DFT-PBEsol run on SnTiCo₂O₆ [R3] finished: largest atomic spin magnetic moment = 2.558 μB